Simulation summary

Crystal & Space group & Case & Functional & Result \\
\hline
Ca3Pt4Zn7 & C2/m, no. 12 & - & r2SCAN & average interband ε_2 from 800 to 2500 nm 50.0; mean absorption cross section per unit volume of a small sphere in water at wavelengths from 700 to 1350 nm 3.6 μm² per μm³; mean absorption cross section per unit volume of a small sphere in water at wavelengths from 400 to 700 nm 22.4 μm² per μm³ \\
MgPt7Ge2 & I4/mmm & (116) surface & r2SCAN & WF 5.13 eV \\
Fe6Ga & R-3m, no. 166 & - & r²SCAN, Reuss's bound at 300 K & bulk modulus (Reuss bound) at 300 K calculated with r²SCAN 157.7 GPa \\
Gd5Ru2O12 & C2/m, no. 12 & - & r2SCAN & density ρ 7.59 g/cm^3; energy relative to the most stable decomposition products -27 meV/atom; E_coh per atom 6.44 eV per atom \\